r2SCAN on r2SCAN+rVV10 geometries predicts that a surface Ru atom (bonded to 2 H and 9 Ru, and to Hf of the adsorbate; level with the adsorbate-free surface's top heavy atom; one of 2 alike) beside intact adsorbed Hf(NMe2)4 on Ru(0001) surface with a monolayer of hydrogen adsorbed at fcc hollow sites (coverage 0.99 per nm²) (remark: partly dissociated, with a bond stretched by over 18%; a bond of the surface opens) has a Bader charge on Ru in the ground state of -0.09 e and a Ru Bader charge (core-hole state, incl. hole charge) of -0.37 e.

r2SCAN on r2SCAN+rVV10 geometries gives a surface Ru atom (bonded to 6 Al and 4 Ru, and to P of the adsorbate; 0.1 Å above the adsorbate-free surface's top heavy atom) beside intact adsorbed PCl3 on clean RuAl(110) (coverage 1.00 per nm²) (remark: at best metastable, as a reacted form is lower) a Bader charge on Ru in the ground state of -1.74 e and a Ru Bader charge (core-hole state, incl. hole charge) of -1.65 e.